First-principles data

HSE06 gives substitutional Se on the N site in wurtzite aluminum nitride (in its lowest form at each charge) (remark: not checked against measurements) a lowest eigenvalue of the elastic dipole tensor in charge state 0 (positive for lattice expansion) of 22.2 eV, a median of the three elastic dipole tensor eigenvalues for the defect with charge 0 (positive when the crystal tends to expand) of 23.6 eV and a largest eigenvalue of the defect force-dipole tensor at charge 0 (positive when the defect expands the lattice) of 25.2 eV.

RPBE predicts that the F interstitial in MnP-type nickel monosilicide (in the lowest form on its migration path) (remark: a rival form or path lies close; not checked against measurements) has a P<sub>min</sub>, lowest principal value of the elastic dipole tensor P<sub>ij</sub> (P > 0 for expansion) of 12.3 eV, a second-largest principal component of the elastic dipole tensor (positive if the defect expands the lattice) of 16.4 eV and a largest principal value of the elastic dipole tensor (positive for lattice expansion) of 21.4 eV.

r2SCAN predicts that the Sn interstitial in β-silicon nitride (in the lowest form on its migration path) (remark: not checked against measurements) has a lowest eigenvalue of the elastic dipole tensor in charge state 0 (positive for lattice expansion) of 4.5 eV, a median of the three elastic dipole tensor eigenvalues for the defect with charge 0 (positive when the crystal tends to expand) of 16.2 eV and a largest eigenvalue of the defect force-dipole tensor at charge 0 (positive when the defect expands the lattice) of 16.2 eV.

r2SCAN gives substitutional Pd on the Zr site in monoclinic zirconia (P2<sub>1</sub>/c) (in its lowest form at each charge) (remark: the supercell may bias an open shell's anisotropy; not checked against measurements) a lowest eigenvalue of the elastic dipole tensor in charge state -1, with the Fermi level at the VBM (positive for lattice expansion) of -1.9 eV, an intermediate principal double-force moment of the defect (elastic dipole, positive = expansive), charge -1, Fermi level at the top of the valence band of 3.6 eV and a maximum eigenvalue of the elastic dipole tensor P<sub>ij</sub> for q = -1 and E<sub>F</sub> = E<sub>VBM</sub> (positive = expansive) of 7.4 eV.

r2SCAN gives interstitial C in HfO2 (Pca21) (in the lowest form on its migration path) (remark: a rival form or path lies close; not checked against measurements) a lowest eigenvalue of the elastic dipole tensor in charge state +4, with the Fermi level at the VBM (positive for lattice expansion) of 8.2 eV, an intermediate principal double-force moment of the defect (elastic dipole, positive = expansive), charge +4, Fermi level at the top of the valence band of 21.0 eV and a maximum eigenvalue of the elastic dipole tensor P<sub>ij</sub> for q = +4 and E<sub>F</sub> = E<sub>VBM</sub> (positive = expansive) of 26.0 eV.

DD-r2SCAN predicts that a complex of an O interstitial and substitutional Si on the Al site in sapphire (alumina) (in its lowest form at each charge) (remark: not checked against measurements) has a lowest eigenvalue of the elastic dipole tensor in charge state +1, with the Fermi level at the VBM (positive for lattice expansion) of 4.2 eV, an intermediate principal double-force moment of the defect (elastic dipole, positive = expansive), charge +1, Fermi level at the top of the valence band of 10.5 eV and a maximum eigenvalue of the elastic dipole tensor P<sub>ij</sub> for q = +1 and E<sub>F</sub> = E<sub>VBM</sub> (positive = expansive) of 23.2 eV.

DD-r2SCAN gives a complex of a vacant O site and substitutional As on the Si site in quartz (silica) (P3<sub>2</sub>21) (in its lowest form at each charge) (remark: not checked against measurements) a lowest eigenvalue of the elastic dipole tensor in charge state -1, with the Fermi level at the VBM (positive for lattice expansion) of -3.8 eV, an intermediate principal double-force moment of the defect (elastic dipole, positive = expansive), charge -1, Fermi level at the top of the valence band of 0.8 eV and a maximum eigenvalue of the elastic dipole tensor P<sub>ij</sub> for q = -1 and E<sub>F</sub> = E<sub>VBM</sub> (positive = expansive) of 6.2 eV.

PBEsol gives Ru at a substitutional site in hexagonal close-packed titanium (remark: this method missed its lab check) a P<sub>min</sub>, lowest principal value of the elastic dipole tensor P<sub>ij</sub> (P > 0 for expansion) of -8.8 eV, a second-largest principal component of the elastic dipole tensor (positive if the defect expands the lattice) of -4.6 eV and a largest principal value of the elastic dipole tensor (positive for lattice expansion) of 2.9 eV.

DD-r2SCAN predicts that a complex of substitutional N on the O site and substitutional Al on the Ti site in anatase titanium dioxide (in its lowest form at each charge) (remark: not checked against measurements) has a lowest eigenvalue of the elastic dipole tensor in charge state +4, with the Fermi level at the VBM (positive for lattice expansion) of 14.3 eV, an intermediate principal double-force moment of the defect (elastic dipole, positive = expansive), charge +4, Fermi level at the top of the valence band of 20.7 eV and a maximum eigenvalue of the elastic dipole tensor P<sub>ij</sub> for q = +4 and E<sub>F</sub> = E<sub>VBM</sub> (positive = expansive) of 24.5 eV.

r2SCAN predicts that Cl on C's site next to interstitial F in 4H-SiC (P63mc) (in its lowest form at each charge) (remark: not checked against measurements) has a lowest eigenvalue of the elastic dipole tensor in charge state +1, with the Fermi level at the VBM (positive for lattice expansion) of 23.0 eV, an intermediate principal double-force moment of the defect (elastic dipole, positive = expansive), charge +1, Fermi level at the top of the valence band of 27.5 eV and a maximum eigenvalue of the elastic dipole tensor P<sub>ij</sub> for q = +1 and E<sub>F</sub> = E<sub>VBM</sub> (positive = expansive) of 32.1 eV.

r2SCAN predicts that Li on Ga's site next to N on O's site in beta-Ga2O3 (C2/m) (in its lowest form at each charge) (remark: the supercell may bias an open shell's anisotropy; not checked against measurements) has a lowest eigenvalue of the elastic dipole tensor in charge state +1, with the Fermi level at the VBM (positive for lattice expansion) of 3.5 eV, an intermediate principal double-force moment of the defect (elastic dipole, positive = expansive), charge +1, Fermi level at the top of the valence band of 6.4 eV and a maximum eigenvalue of the elastic dipole tensor P<sub>ij</sub> for q = +1 and E<sub>F</sub> = E<sub>VBM</sub> (positive = expansive) of 8.4 eV.

DD-r2SCAN predicts that Si on the Hf site in hafnon (hafnium silicate) (in its lowest form at each charge) (remark: not checked against measurements) has a lowest eigenvalue of the elastic dipole tensor in charge state 0 (positive for lattice expansion) of -20.9 eV, a median of the three elastic dipole tensor eigenvalues for the defect with charge 0 (positive when the crystal tends to expand) of -18.4 eV and a largest eigenvalue of the defect force-dipole tensor at charge 0 (positive when the defect expands the lattice) of 1.5 eV.

DD-r2SCAN gives a complex of a vacant O site and a vacant O site in C-type scandium oxide (in its lowest form at each charge) (remark: the supercell may bias an open shell's anisotropy; not checked against measurements) a lowest eigenvalue of the elastic dipole tensor in charge state +1, with the Fermi level at the VBM (positive for lattice expansion) of -2.2 eV, an intermediate principal double-force moment of the defect (elastic dipole, positive = expansive), charge +1, Fermi level at the top of the valence band of 1.3 eV and a maximum eigenvalue of the elastic dipole tensor P<sub>ij</sub> for q = +1 and E<sub>F</sub> = E<sub>VBM</sub> (positive = expansive) of 3.2 eV.

HSE06 gives substitutional Zr on the Ga site in IGZO (P2/m) (with its cations ordered, in its lowest form at each charge) (remark: not checked against measurements) a lowest eigenvalue of the elastic dipole tensor in charge state +1, with the Fermi level at the VBM (positive for lattice expansion) of 8.4 eV, an intermediate principal double-force moment of the defect (elastic dipole, positive = expansive), charge +1, Fermi level at the top of the valence band of 8.5 eV and a maximum eigenvalue of the elastic dipole tensor P<sub>ij</sub> for q = +1 and E<sub>F</sub> = E<sub>VBM</sub> (positive = expansive) of 16.7 eV.

r2SCAN predicts that Sc on Mo's site in α-MoSi2 (I4/mmm) (remark: not checked against measurements) has a P<sub>min</sub>, lowest principal value of the elastic dipole tensor P<sub>ij</sub> (P > 0 for expansion) of 7.1 eV, a second-largest principal component of the elastic dipole tensor (positive if the defect expands the lattice) of 7.1 eV and a largest principal value of the elastic dipole tensor (positive for lattice expansion) of 14.6 eV.

r2SCAN predicts that the Ga interstitial in hexagonal lanthanum oxide (in the lowest form on its migration path) (remark: a rival form or path lies close; not checked against measurements) has a lowest eigenvalue of the elastic dipole tensor in charge state +1, with the Fermi level at the VBM (positive for lattice expansion) of 8.3 eV, an intermediate principal double-force moment of the defect (elastic dipole, positive = expansive), charge +1, Fermi level at the top of the valence band of 8.9 eV and a maximum eigenvalue of the elastic dipole tensor P<sub>ij</sub> for q = +1 and E<sub>F</sub> = E<sub>VBM</sub> (positive = expansive) of 17.3 eV.